DFT results

AM05 gives Ge3Si2C [P3m1, No. 156] (-0.5% biaxial strain in the (0001) plane) a mean density of states in a window of roughly ±0.2 eV centred on E_F of 0.095 states/eV per atom, an E_strained − E_unstrained of 0.607 meV atom⁻¹ and a ⟨σ_∥⟩ (tension positive) of -1.014 GPa. DFT-r2SCAN gives AuPd2Ge [Fm-3m] a mean density of states in a window of roughly ±0.2 eV centred on E_F of 0.529 states/eV per atom and a mean Fermi velocity ⟨v_F⟩ of 6.978 10⁵ m/s. DFT-PBEsol predicts that a sheet of Ga2SeTe2 has a mean density of states in a window of roughly ±0.2 eV centred on E_F of 0.402 states/eV per atom. DFT-PBEsol gives Cu2TlS2 [I4/mmm] a mean density of states in a window of roughly ±0.2 eV centred on E_F of 0.589 states/eV per atom. DFT-PBE predicts that Re2TiTa [P2/m, No. 10] (-1% biaxial strain in the (001) plane) has a mean density of states in a window of roughly ±0.2 eV centred on E_F of 0.504 states/eV per atom, an E_strained − E_unstrained of 3.989 meV atom⁻¹ and a ⟨σ_∥⟩ (tension positive) of -3.997 GPa. DFT (LDA) predicts that V3GeN [Cmcm] (at 10 GPa) has a mean density of states in a window of roughly ±0.2 eV centred on E_F of 0.721 states/eV per atom. DFT-PBE gives MoVSe4 [P-6m2, No. 187] (on the lattice of NbMoSe4) a mean density of states in a window of roughly ±0.2 eV centred on E_F of 0.188 states/eV per atom, a spin polarisation of the electronic states near the Fermi level of -44.92 % and a highest spin magnetic moment among all atomic sites of 1.194 μB. DFT (LDA) predicts that CoRh [Cmmm, No. 65] has a mean density of states in a window of roughly ±0.2 eV centred on E_F of 1.998 states/eV per atom, a mean Fermi velocity ⟨v_F⟩ of 2.766 10⁵ m/s, a spin polarisation of the electronic states near the Fermi level of -45.99 % and a highest spin magnetic moment among all atomic sites of 1.622 μB. DFT-r2SCAN gives AlSe [I4/mcm, No. 140] a mean density of states in a window of roughly ±0.2 eV centred on E_F of 0.063 states/eV per atom. DFT (LDA) predicts that rock-salt InN [Fm-3m, No. 225] (-0.75% uniaxial strain along [001]) (remark: doubtful: the result may owe much to the strain of another method's geometry) has a mean density of states in a window of roughly ±0.2 eV centred on E_F of 0.033 states/eV per atom. DFT-PBEsol predicts that MoTiC2 [R-3m, No. 166] has a mean density of states in a window of roughly ±0.2 eV centred on E_F of 0.327 states/eV per atom and a mean Fermi velocity ⟨v_F⟩ of 5.354 10⁵ m/s. DFT-PBE gives Sn2O [P-3m1, No. 164] a mean density of states in a window of roughly ±0.2 eV centred on E_F of 0.456 states/eV per atom, a mean Fermi velocity ⟨v_F⟩ of 8.849 10⁵ m/s, an isotropically averaged Drude plasma energy of 7.484 eV, an in-plane Drude plasma frequency of 8.143 eV, a free-carrier plasma energy in the c direction of 5.951 eV and an orientation-averaged ρλ product of 8.945 10⁻¹⁶ Ω m². rev-vdW-DF2 predicts that GeSiCSn [R3m, No. 160] has a mean density of states in a window of roughly ±0.2 eV centred on E_F of 0.374 states/eV per atom and a mean Fermi velocity ⟨v_F⟩ of 8.064 10⁵ m/s. DFT (LDA) gives MoAs [P6_3/mmc, No. 194] (on the lattice of CrAs) a mean density of states in a window of roughly ±0.2 eV centred on E_F of 1.190 states/eV per atom and a mean Fermi velocity ⟨v_F⟩ of 3.110 10⁵ m/s. DFT-PBE predicts that rutile WO2 has a mean density of states in a window of roughly ±0.2 eV centred on E_F of 0.296 states/eV per atom. DFT-PBE gives SnAg2Li [Fm-3m, No. 225] (on the lattice of LiPd2Sn) a mean density of states in a window of roughly ±0.2 eV centred on E_F of 0.204 states/eV per atom and a mean Fermi velocity ⟨v_F⟩ of 13.10 10⁵ m/s. LDA (VWN) predicts that TaW3Ag [Cm] (at 7.5 GPa) has a mean density of states in a window of roughly ±0.2 eV centred on E_F of 0.622 states/eV per atom. DFT-r2SCAN predicts that ordered VS1.5Se0.5 [P3m1, No. 156] has a mean density of states in a window of roughly ±0.2 eV centred on E_F of 0.173 states/eV per atom, a spin polarisation of the electronic states near the Fermi level of -39.28 % and a highest spin magnetic moment among all atomic sites of 0.977 μB. optB88-vdW predicts that MoReSe4 [P-6m2] has a mean density of states in a window of roughly ±0.2 eV centred on E_F of 0.676 states/eV per atom. DFT-PBE gives RuBiO3 [P4mm, No. 99] a mean density of states in a window of roughly ±0.2 eV centred on E_F of 0.482 states/eV per atom. rev-vdW-DF2 gives InB4Sb5 [R3m, No. 160] (remark: doubtful) a mean density of states in a window of roughly ±0.2 eV centred on E_F of 0.253 states/eV per atom. revPBE+D3(BJ) predicts that ordered Sn0.625Ge0.125Si0.25 [Cm, No. 8] has a mean density of states in a window of roughly ±0.2 eV centred on E_F of 0.026 states/eV per atom. DFT (LDA) predicts that AlGaNP [Pmm2, No. 25] (+2% biaxial strain in the (001) plane, other dimensions held) (remark: doubtful) has a mean density of states in a window of roughly ±0.2 eV centred on E_F of 0.030 states/eV per atom. revPBE predicts that FeCo [R-3m, No. 166] has a mean density of states in a window of roughly ±0.2 eV centred on E_F of 1.094 states/eV per atom, a mean Fermi velocity ⟨v_F⟩ of 2.919 10⁵ m/s, a spin polarisation of the electronic states near the Fermi level of -52.58 % and a highest spin magnetic moment among all atomic sites of 2.493 μB. Experiment gives FeCo (Pm-3m) an ordered moment of 2.9 μB (for Fe). SCAN gives MoTiN2 [P6_3/mmc, No. 194] (at 4 GPa) a mean density of states in a window of roughly ±0.2 eV centred on E_F of 0.567 states/eV per atom. DFT-PBE gives Ti4CN3 [Cmmm, No. 65] (+1.6% uniaxial strain along [001], other dimensions held) a mean density of states in a window of roughly ±0.2 eV centred on E_F of 0.388 states/eV per atom, an E_strained − E_unstrained of 3.822 meV atom⁻¹ and a uniaxial stress (tension positive) of 7.964 GPa. DFT-PBE gives isoferroplatinum (FePt3) (remark: not the ground state) a mean density of states in a window of roughly ±0.2 eV centred on E_F of 1.123 states/eV per atom, a mean Fermi velocity ⟨v_F⟩ of 3.035 10⁵ m/s, a spin polarisation of the electronic states near the Fermi level of -35.99 %, an isotropic shear modulus μ (Hill approximation) of 80.42 GPa, a modulus of elasticity (Hill average) of 215.6 GPa and a second-order elastic constant C12 of 185.8 GPa. DFT-PBE predicts that ordered Ba0.5Sr0.5NbO3 [Fm-3m, No. 225] has a mean density of states in a window of roughly ±0.2 eV centred on E_F of 0.263 states/eV per atom. PBE+D3(BJ) predicts that 1T-PtSe2 [P-3m1, No. 164] (+2.4% biaxial strain in the (0001) plane, other dimensions held) has a mean density of states in a window of roughly ±0.2 eV centred on E_F of 0.248 states/eV per atom, an E_strained − E_unstrained of 17.10 meV atom⁻¹ and a ⟨σ_∥⟩ (tension positive) of 5.509 GPa. DFT-PBEsol predicts that CrNb2Hf2N5 [I4/mmm, No. 139] (+1.2% biaxial strain in the (001) plane) has a mean density of states in a window of roughly ±0.2 eV centred on E_F of 0.432 states/eV per atom, a spin polarisation of the electronic states near the Fermi level of 6.82 %, a highest spin magnetic moment among all atomic sites of 2.464 μB, an E_strained − E_unstrained of 5.456 meV atom⁻¹ and a ⟨σ_∥⟩ (tension positive) of 6.942 GPa. DFT-r2SCAN predicts that ZnCu2 [I4/mmm] (+2% biaxial strain in the (001) plane) has a mean density of states in a window of roughly ±0.2 eV centred on E_F of 0.279 states/eV per atom, a mean Fermi velocity ⟨v_F⟩ of 12.15 10⁵ m/s and a ⟨σ_∥⟩ (tension positive) of 0.529 GPa. DFT-r2SCAN gives Mo [P6_3/mmc, No. 194] a mean density of states in a window of roughly ±0.2 eV centred on E_F of 1.170 states/eV per atom and a mean Fermi velocity ⟨v_F⟩ of 5.458 10⁵ m/s.